Mo2TaTi (space group P4mm, No. 99), neutral H interstitial, supercell size: 32 atoms
functional: HISS
DOS within ~0.4 eV of EF: 0.735 states/eV per atom

InCo2Ti2 (space group P4/mbm, No. 127)
functional: HISS
calculated band gap Eg: 0.00 eV

Co5Mn6Ge (space group Cmmm, No. 65)
functional: PET-OMat-S (machine-learned potential)
bulk modulus B: 133 GPa

(010) Mn2ScYCSi2 surface (space group Cm, No. 8), film 3.7 angstroms in thickness
functional: HSE
WF: 3.41 eV

(11-20) PtMg4Si2 surface (space group R-3m, No. 166), film 11.0 angstroms in thickness
functional: PET-MAD-S 1.6 (machine-learned potential)
surface energy σ: 0.99 J/m²

CuAg5 (space group P4/mmm, No. 123)
functional: r²SCAN
DOS within ~0.4 eV of EF: 0.262 states/eV per atom

InCu2 (space group Fd-3m, No. 227), neutral Cu vacancy, 24-site supercell, μ_In at the In-rich limit
functional: GGA-PBEsol
remark: doubtful
defect formation energy: 1.14 eV

wurtzite zinc selenide (space group P63mc, No. 186)
functional: TASK
calculated maximum gap around the Fermi energy: 2.871 eV
calculated E_LUMO − E_HOMO: 2.871 eV
observed: band gap 2.8 eV (wurtzite)